Calculated properties

With HSE06, we obtain for the In-Si pair (In_Hf–Si_Hf) in m-HfO2 (charge 0, spin 1/2, about C1 symmetry, nucleus: O with 1 Si at 1.83 Å and 2 Hf at 2.11 Å, 2.48 Å from the atom with the most spin) (remark: a lower, rearranged state exists) an isotropic hyperfine parameter a for ¹⁷O of -2.74 MHz, an electron–nuclear dipolar coupling constant T for ¹⁷O (A∥ = A_iso + 2T) of -3.16 MHz, an oxygen-17 quadrupole coupling constant (QCC) of -2.88 MHz, a quadrupole asymmetry parameter of 0.81, a spin density integrated over the atom's Voronoi cell of 0.016 electrons and a PAW-sphere p spin population of the atom of 0.014 electrons.
Calculations on the La-Ti pair (La_Zr–Ti_Zr) in baddeleyite (O2Zr) (charge -2, spin 1/2, about C1 symmetry, nucleus: O with 2 Zr at 2.03 to 2.06 Å and 1 Ti at 2.10 Å, 2.1 Å from the atom with the most spin) with DD-PBE0 on HSE06 geometries yield an isotropic hyperfine parameter a for ¹⁷O of 2.21 MHz, an electron–nuclear dipolar coupling constant T for ¹⁷O (A∥ = A_iso + 2T) of -1.54 MHz, an oxygen-17 quadrupole coupling constant (QCC) of -0.48 MHz and a spin density integrated over the atom's Voronoi cell of 0.011 electrons.
With DD-PBE0 on HSE06 geometries, we obtain for the F-P pair (F_O–P_Si) in zircon-type HfO4Si (charge -1, spin 1/2, about C1 symmetry, nucleus: O with 1 P at 1.78 Å and 2 Hf at 2.04 to 2.08 Å, 1.78 Å from the atom with the most spin) (remark: this charge is never the stable one) an isotropic hyperfine parameter a for ¹⁷O of -124 MHz, an electron–nuclear dipolar coupling constant T for ¹⁷O (A∥ = A_iso + 2T) of -20.0 MHz and a spin density integrated over the atom's Voronoi cell of 0.132 electrons.
Calculations on the Al-Zr pair (Al_Y–Zr_Y) in cubic O3Y2 (charge 0, spin 1/2, on the Y site with 6 O at a mean 2.28 Å and the Y site with 6 O at a mean 2.28 Å, about C1 symmetry, nucleus: O with 1 Al at 1.83 Å and 3 Y at 2.40 to 2.46 Å, 2.42 Å from the atom with the most spin) with DD-PBE0 on HSE06 geometries yield an isotropic hyperfine parameter a for ¹⁷O of -21.4 MHz, an electron–nuclear dipolar coupling constant T for ¹⁷O (A∥ = A_iso + 2T) of -1.97 MHz, an oxygen-17 quadrupole coupling constant (QCC) of -2.31 MHz and a spin density integrated over the atom's Voronoi cell of 0.047 electrons.
Calculations on the F-F pair (F_O–F_O) in alpha-quartz GeO2 (space group P3121) (charge -1, spin 1/2, about C1 symmetry, nucleus: O with 2 Ge at 1.72 to 1.82 Å, 4.06 Å from the atom with the most spin) with PBEsol on HSE06 geometries (remark: this charge is never the stable one) yield an isotropic hyperfine parameter a for ¹⁷O of -38.8 MHz, an electron–nuclear dipolar coupling constant T for ¹⁷O (A∥ = A_iso + 2T) of -11.5 MHz, an oxygen-17 quadrupole coupling constant (QCC) of -6.23 MHz and a spin density integrated over the atom's Voronoi cell of 0.071 electrons.
With DD-PBE0 on HSE06 geometries, we obtain for Ru incorporated on the Al sublattice in sapphire (Al2O3) (charge 0, spin 1/2, about C3 symmetry, nucleus: O with 3 Al at 1.85 to 2.02 Å and 1 Ru at 2.03 Å, 2.03 Å from the atom with the most spin, mean of 3 alike) an isotropic hyperfine parameter a for ¹⁷O of -0.61 MHz, an electron–nuclear dipolar coupling constant T for ¹⁷O (A∥ = A_iso + 2T) of -3.91 MHz, an oxygen-17 quadrupole coupling constant (QCC) of 2.95 MHz and a spin density integrated over the atom's Voronoi cell of 0.019 electrons.
With r²SCAN on HSE06 geometries, we obtain for the F-Hf pair (F_O–Hf_Si) in α-quartz O2Si (charge 0, spin 1/2, about C1 symmetry, nucleus: O with 1 Si at 1.60 Å and 1 Hf at 1.92 Å, 3.55 Å from the atom with the most spin) (remark: this charge is never the stable one; in a test radical the isotropic part was over 25% off the all-electron value) an isotropic hyperfine parameter a for ¹⁷O of -11.8 MHz and an electron–nuclear dipolar coupling constant T for ¹⁷O (A∥ = A_iso + 2T) of -1.70 MHz.
Calculations on Zn on Mg's site in MgO (space group Fm-3m) (charge +1, spin 1/2, about D2h symmetry, nucleus: O with 5 Mg at 2.09 to 2.11 Å and 1 Zn at 2.13 Å, 2.94 Å from the atom with the most spin, mean of 2 alike) with PBEsol on HSE06 geometries (remark: not a gapped ground state in this method) yield an isotropic hyperfine parameter a for ¹⁷O of 0.75 MHz, an electron–nuclear dipolar coupling constant T for ¹⁷O (A∥ = A_iso + 2T) of -3.27 MHz, an oxygen-17 quadrupole coupling constant (QCC) of -1.57 MHz and a spin density integrated over the atom's Voronoi cell of 0.021 electrons.
Calculations on N on O's site next to Si on La's site in hexagonal La2O3 (space group P-3m1) (charge -1, spin 1/2, on the O site with 4 La at a mean 2.39 Å, about C1 symmetry, nucleus: O with 4 La at 2.32 to 2.42 Å, 4.61 Å from the atom with the most spin) with DD-PBE0 on HSE06 geometries (remark: this charge is never the stable one; the cell is far too small for this state) yield an isotropic hyperfine parameter a for ¹⁷O of -2.29 MHz, an electron–nuclear dipolar coupling constant T for ¹⁷O (A∥ = A_iso + 2T) of -4.13 MHz, an oxygen-17 quadrupole coupling constant (QCC) of 0.92 MHz and a spin density integrated over the atom's Voronoi cell of 0.079 electrons.
Calculations on the Al-Ti pair (Al_Hf–Ti_Hf) in HfO4Zr (space group Pc) (polar orthorhombic phase, Hf and Zr in alternate (001) planes, charge -2, spin 1/2, about C1 symmetry, nucleus: O with 2 Zr at 2.09 to 2.22 Å, 1 Al at 2.10 Å and 1 Ti at 2.12 Å, 2.12 Å from the atom with the most spin) with r²SCAN on HSE06 geometries (remark: in a test radical the isotropic part was over 25% off the all-electron value) yield an isotropic hyperfine parameter a for ¹⁷O of -0.19 MHz and an electron–nuclear dipolar coupling constant T for ¹⁷O (A∥ = A_iso + 2T) of -2.07 MHz.
Calculations on Cr incorporated on the Ti sublattice in anatase (O2Ti) (charge +1, spin 1/2, about Cs symmetry, nucleus: O with 2 Ti at 1.93 to 1.96 Å and 1 Cr at 1.98 Å, 1.98 Å from the atom with the most spin) with PBEsol on HSE06 geometries yield an isotropic hyperfine parameter a for ¹⁷O of 1.22 MHz, an electron–nuclear dipolar coupling constant T for ¹⁷O (A∥ = A_iso + 2T) of 1.12 MHz, an oxygen-17 quadrupole coupling constant (QCC) of -2.56 MHz and a spin density integrated over the atom's Voronoi cell of -0.007 electrons.
With HSE06, we obtain for S on O's site next to a vacancy of Zn in wurtzite ZnO (space group P63mc) (charge +1, spin 1/2, about C1 symmetry, nucleus: O with 4 Zn at 1.92 to 1.99 Å, 3.15 Å from the atom with the most spin) an isotropic hyperfine parameter a for ¹⁷O of -6.43 MHz, an electron–nuclear dipolar coupling constant T for ¹⁷O (A∥ = A_iso + 2T) of -3.53 MHz, an oxygen-17 quadrupole coupling constant (QCC) of -0.44 MHz, a quadrupole asymmetry parameter of 0.71, a spin density integrated over the atom's Voronoi cell of 0.020 electrons and an atomic s spin population ρ_s (PAW sphere) of 0.001 electrons.
With HSE06, we obtain for Pd on Ga's site in β-Ga2O3 (space group C2/m) (charge 0, spin 1/2, on the Ga site with 6 O at a mean 2.00 Å, about C1 symmetry, nucleus: O with 2 Ga at 1.81 to 1.89 Å and 1 Pd at 2.17 Å, 2.17 Å from the atom with the most spin) an isotropic hyperfine parameter a for ¹⁷O of -90.5 MHz, an electron–nuclear dipolar coupling constant T for ¹⁷O (A∥ = A_iso + 2T) of -26.3 MHz, an oxygen-17 quadrupole coupling constant (QCC) of 5.02 MHz, a quadrupole asymmetry parameter of 0.50, a spin density integrated over the atom's Voronoi cell of 0.157 electrons and an atomic s spin population ρ_s (PAW sphere) of 0.011 electrons.